Simulation summary

As in place of one Rh atom 0.5 Å below the Si-terminated MnP-type RhSi(011) surface (axes b < a < c, As relaxes off the site) was studied in rev-vdW-DF2 (remark: this method missed its lab check on pure metals; metastable, as the impurity lies lower away from the site; reference state: a whole plane shifted sideways, so it may depend on the slab's size), where its energy of the impurity at this site relative to the same kind of site 3.3 Å deep (negative means more stable here) equals -1.39 eV.
Within PBEsol on rescaled r2SCAN geometries (VASP), substitutional Si on the C site at the (3,1) single Shockley stacking fault on the (0001) plane in silicon carbide (SiC) (#186) (4H polytype, Zhdanov notation read towards the Si face, charge state 0) (remark: not checked against measurements) is found to have a segregation energy E_seg from a cubic site in the bulk to the site nearest the stacking-fault plane (negative values indicate attraction) of 0.009 eV.
Within r²SCAN, arsenic on the tungsten sublattice at the γ_us configuration for (110) slip by 1/2[1-11] in tungsten (W) (#229) (remark: not checked against measurements) is found to have a segregation energy at the site closest to the fault plane (negative = bound) of -1.269 eV and a Δγ per 1% of sites (dilute random solution estimate) of -58.1 mJ/m².
As substituting for Ge at the (111) coherent twin boundary in germanium (Ge) (#227) (q = 0, including its carrier, as in heavily doped material) was studied in PBEsol on rescaled r2SCAN geometries (VASP) (remark: not checked against measurements), where its segregation energy at the site closest to the fault plane (negative = bound) equals -0.038 eV.